Computed values

compound  symmetry  case  functional  remark  ¹³C hyperfine A-tensor eigenvalue closest to zero [MHz]  middle principal component of the carbon-13 HFC tensor (ordered by magnitude) [MHz]  ¹³C hyperfine tensor eigenvalue with the largest absolute value [MHz]  core-polarization contribution to the ¹³C isotropic hyperfine coupling constant [MHz]
4H-SiC  P63mc  vacancy of C next to a vacancy of C, 4H polytype, charge -1, spin 1/2, on the quasi-cubic site of C and the quasi-cubic site of C, about C1 symmetry, nucleus: C with 4 Si at 1.87 to 1.89 Å, 4.83 Å from the atom with the most spin  HSE06 hybrid DFT  -  21.8  21.9  32.9  -3.35
C  Fd-3m  Al on C's site, charge +1, spin 1, about C3v symmetry, nucleus: C with 3 C at 1.51 Å and 1 Al at 1.76 Å, 2.93 Å from the atom with the most spin  HSE06 hybrid DFT  probably depends on the cell's size  -2.62  -2.62  -3.53  -0.61
α-alumina  -  carbon–vacancy complex (C_Al–V_Al), charge +2, spin 2, about C1 symmetry, nucleus: C with 3 O at 1.28 to 1.29 Å, part of the defect, 6.49 Å from the atom with the most spin  HSE06 hybrid DFT  the ground state is unsure  -0.10  -0.34  0.47  0.00
alpha-quartz SiO2  P3221  C on Si's site next to interstitial Cu, charge 0, spin 1/2, about C2 symmetry, nucleus: C with 2 O at 1.28 Å and 1 Cu at 1.91 Å, part of the defect, 1.91 Å from the atom with the most spin  HSE06 hybrid DFT  -  322  330  372  -9.58